r2SCAN run on AlFeHf [Cmcm, orthorhombic] finished: mean energy of a set of vacancies = 2.69 eV
r2SCAN run on LiCu [Fd-3m] finished: mean energy of a set of vacancies = 0.51 eV
PBEsol run on MoW [Cmmm, orthorhombic] finished: mean energy of a set of vacancies = 3.25 eV
r2SCAN run on AgPt5Sc6 [Immm, orthorhombic] finished: mean energy of a set of vacancies = 0.58 eV
r2SCAN run on Y3Fe2Ru4 [P-1] finished: mean energy of a set of vacancies = 2.12 eV
r2SCAN run on B27 titanium monosilicide finished: mean energy of a set of vacancies = 2.34 eV
r2SCAN run on Co2CuNi4 [R-3m, rhombohedral] finished: mean energy of a set of vacancies = 1.55 eV
r2SCAN run on β-cobalt aluminide finished: mean energy of a set of vacancies = 1.71 eV
r2SCAN run on Dy2InSi2 [Pbam] finished: mean energy of a set of vacancies = 1.16 eV
r2SCAN run on PaFeAl [C2/m] finished: mean energy of a set of vacancies = 2.19 eV
r2SCAN run on Ge6Rh4Sr [I-42m, tetragonal] finished: mean energy of a set of vacancies = 1.29 eV
r2SCAN run on Ca2Ge4La [Immm, orthorhombic] finished: mean energy of a set of vacancies = 0.65 eV